Simulation summary

r2SCAN gives TcWTi8La8Sb6O48 in P312 (remark: the magnetic order is undecided) a maximum atomic magnetic moment μ_max of 1.69 μ_B, a volume magnetization μ0M of 0.04 T and an energy of the lowest non-ferromagnetic order relative to the ferromagnetic state of 0.0 meV per magnetic atom.
vdW-DF3-opt2 gives AlCuP2Se6 in R3 a net magnetization of 0.0 Bohr magnetons per atom.
r2SCAN gives KHf20HTe8 in Pm a Wulff-averaged surface energy of 0.27 J/m², a percentage of total facet area from the dominant form in the equilibrium morphology of 84 %, an equilibrium morphology flatness of 9.88, an elongation of the equilibrium crystal shape of 1.01 and an equilibrium crystal shape (ECS) sphericity Ψ of 0.45.
r2SCAN gives the (0001) surface of Pb4TiIr3O14 in R-3m a γ_surf of 1.1 J/m².
r2SCAN gives Sc3InN2 in P63/mmc a rigidity modulus of 93 GPa and an elastic modulus (E) of 226 GPa.
DD-r2SCANH with spin-orbit coupling gives BeGaBr3 in P21/c a calculated energy band gap of 5.1 eV.
r2SCAN+rVV10 gives KLiPt3Zn2Ga3 in P4/nmm a cell volume per atom of 18 Å³/atom.
r2SCAN gives a (331)-oriented AlRuY2 surface in Fm-3m a γ_surf of 1.2 J/m².